Calculated properties

Experiment gives LaAs (Fm-3m) a bulk modulus of 92 GPa.
Q: What does PBE+D3 give for LaAs (P6$_{3}$/mmc, #194) (starting from the wurtzite structure)?
A: The bulk elastic modulus is 53 GPa.

Q: What does rVV10 give for SnSrO$_{2}$ (Cmc2$_{1}$, #36) (remark: doubtful)?
A: The unit-cell parameter c is 10.63 Å.

Task: estimate the PBEsol result for Zr3MoN4 (Cmmm) (remark: without LO-TO splitting).
Answer: ω$_{max}$(Γ) 552 cm^-1

Q: What does PBEsol give for Al$_{4}$PtCoCu$_{2}$ (Cmmm, #65)?
A: The cell volume per atom is 12.9 Å³/atom.